| compound | symmetry | functional | remark | result |
|---|---|---|---|---|
| orthorhombic Bi2Sc3Se | Fddd | r2SCAN+rVV10 | - | elongation of the equilibrium shape 1.01; flatness of the equilibrium shape 1.01; share of the equilibrium shape on its main form of face 66 %; mean surface energy of the equilibrium shape 0.599 J/m²; formation energy of a 5 nm particle -1.018 eV per atom; sphericity of the equilibrium shape 0.81 |
| AuSe2 | P21/m | r2SCAN+rVV10 | - | elongation of the equilibrium shape 1.17; flatness of the equilibrium shape 1.64; share of the equilibrium shape on its main form of face 27 %; mean surface energy of the equilibrium shape 0.471 J/m²; formation energy of a 5 nm particle 0.045 eV per atom; sphericity of the equilibrium shape 0.89 |
| orthorhombic BaNiO2 | Cmcm | r2SCAN+U | - | elongation of the equilibrium shape 1.71; flatness of the equilibrium shape 1.121; share of the equilibrium shape on its main form of face 33 %; mean surface energy of the equilibrium shape 0.87 J/m²; formation energy of a 5 nm particle -1.897 eV per atom; sphericity of the equilibrium shape 0.89 |
| cubic GeTa | P2_13 | DFT (r2SCAN) | - | elongation of the equilibrium shape 1; flatness of the equilibrium shape 1; mean surface energy of the equilibrium shape 1.874 J/m²; formation energy of a 5 nm particle -0.067 eV per atom; sphericity of the equilibrium shape 0.94 |
| orthorhombic strontium zirconate | Cmcm | r2SCAN+rVV10 | - | elongation of the equilibrium shape 1.03; flatness of the equilibrium shape 1.047; share of the equilibrium shape on its main form of face 21 %; mean surface energy of the equilibrium shape 1.51 J/m²; formation energy of a 5 nm particle -3.479 eV per atom; sphericity of the equilibrium shape 0.93 |
| cubic GaGd3 | Pm-3m | DFT (r2SCAN) | with most of the surface rearranged | elongation of the equilibrium shape 1; flatness of the equilibrium shape 1; share of the equilibrium shape on its main form of face 44 %; mean surface energy of the equilibrium shape 0.921 J/m²; formation energy of a 5 nm particle -0.111 eV per atom; sphericity of the equilibrium shape 0.96 |
| orthorhombic scandium monogermanide | Cmcm | r2SCAN+rVV10 | - | elongation of the equilibrium shape 1.04; flatness of the equilibrium shape 1.069; share of the equilibrium shape on its main form of face 65 %; mean surface energy of the equilibrium shape 1.29 J/m²; formation energy of a 5 nm particle -0.716 eV per atom; sphericity of the equilibrium shape 0.89 |
| cubic Ba6Mg23 | Fm-3m | r2SCAN+rVV10 | - | elongation of the equilibrium shape 1; flatness of the equilibrium shape 1; share of the equilibrium shape on its main form of face 36 %; mean surface energy of the equilibrium shape 0.688 J/m²; formation energy of a 5 nm particle 0.074 eV per atom; sphericity of the equilibrium shape 0.96 |